Simulation summary

At the DFT-PBE level, SnPbS₃ [R3m, rhombohedral] (biaxially strained by +0.8% in the (0001) plane) shows a theoretical band gap of 0.00 eV. As measured, unstrained SnPbS3 (orthorhombic, Pnma) has a band gap of 1.05 eV. At the DFT (LDA) level, Pb3Hf2SnO9 [P4/mmm] (at 3 GPa) shows a theoretical band gap of 2.43 eV. According to DFT-PBE, PdCoGe₂ [P2₁, monoclinic] has a theoretical band gap of 0.00 eV. At the r2SCAN0 level, ordered Sc₀.₅In₀.₅N [P4/mmm, tetragonal] shows a theoretical band gap of 2.73 eV. According to PBE0@PBE, WMo3S6Se2 [Cm] (at 2 GPa) has a theoretical band gap of 1.82 eV. According to DFT-r2SCAN, SnAuLu [F4̄3m, cubic] (remark: doubtful: the gap is so narrow that the bands may be crossed or inverted) has a theoretical band gap of 0.06 eV. At the PBE+D3(BJ) level, TaPt3S2Se6 [Pm] (+1% biaxial strain in the (010) plane) shows a theoretical band gap of 0.00 eV. At the DFT-PBEsol level, Ta [Im3̄m, cubic] (biaxially strained by +2% in the (001) plane) shows a theoretical band gap of 0.00 eV. As measured, unstrained Ta (Im-3m) has a band gap of 0 eV (a metal, no gap).